DFT results

C vacancy close to the SiO2/4H-SiC interface, SiO2 covering both polar faces of the 4H-SiC, SiO2/4H-SiC(000-1) (C face) interface 2, site in the 4H-SiC 3.1 Å from the interface, 4 Si neighbours by HSE06 (remark: one site in one model; this method missed its lab check) → ε(+2/+1) − E_VBM, 4H-SiC 1.29 eV, depth of the +2/+1 charge transition level below the conduction band edge of 4H-SiC 1.84 eV, +2/+1 trap level above the valence band edge of amorphous SiO2 3.69 eV, E_CBM(a-SiO2) − ε(+2/+1) 3.78 eV, ε(-1/-2) − E_VBM, 4H-SiC 2.77 eV, depth of the -1/-2 charge transition level below the conduction band edge of 4H-SiC 0.37 eV